Calculated properties

Crystal	Space group	Functional	Result
Pd$_{2}$Pu	I4/mmm	PBEsol	formation energy -0.29 eV atom⁻¹
La$_{3}$AsS$_{3}$	P222$_{1}$	r2SCAN+rVV10	V/N 24.6 Å³/atom